Simulation summary

In6Al2P3As5 (R3m) was studied in DFT-HSE06 (remark: doubtful: it includes the strain energy of another functional's geometry), where its formation energy equals -0.41 eV/atom.

Hf2GaC (R3m) (at 4 GPa) was studied in SCAN+rVV10, where its volume equals 15.4 Å³/atom.

sinoite (Si2N2O) (+1.2% shear strain between [100] and [010]) was studied in SevenNet-0 (machine-learned potential), where its energy relative to the unstrained cell equals 0.396 meV/atom and its shear stress equals 0.869 GPa.

Co4InNi (P-6m2) was studied in DFT (LDA), where its bulk modulus equals 195 GPa.